We ran r2SCAN+SOC on trigonal GaCuSe2 (P3m1, trigonal) (on the lattice of CuInSe2) (remark: doubtful) and found that its Fermi-surface average of v_F is 2.409 10⁵ m/s.

We ran r2SCAN on rhombohedral CdPbSTe (R3m, rhombohedral) (remark: without LO-TO splitting) and found that its ω_max(Γ) is 229 cm⁻¹.